Within r2SCAN meta-GGA, BiZr3N2 (space group P63/mmc) is found to have a rigidity modulus of 65 GPa and an elastic modulus of 171 GPa.

Within r2SCAN meta-GGA, Ni₄ZrAs₂ (space group #136) is found to have a rigidity modulus of 72 GPa and an elastic modulus of 192 GPa.

Within r2SCAN+rVV10, Sn₂Sr₃Se₅ (space group #12) is found to have a rigidity modulus of 28 GPa and an elastic modulus of 71 GPa.

Within r2SCAN meta-GGA, Th3ZrNi4 (space group Pmm2) is found to have a rigidity modulus of 24 GPa and an elastic modulus of 66 GPa.

Within r2SCAN meta-GGA, Ta2W2C3 (space group Pmc21) is found to have a rigidity modulus of 155 GPa and an elastic modulus of 402 GPa.

Within r2SCAN meta-GGA, ScSrSbS (space group #129) is found to have a rigidity modulus of 38 GPa and an elastic modulus of 94 GPa.

Within r2SCAN meta-GGA, Mg2NiRhAs2 (space group P-4m2) is found to have a rigidity modulus of 35 GPa and an elastic modulus of 94 GPa.

Within r2SCAN+rVV10, CsAgZn12Al2 (space group P321) is found to have a rigidity modulus of 21 GPa and an elastic modulus of 56 GPa.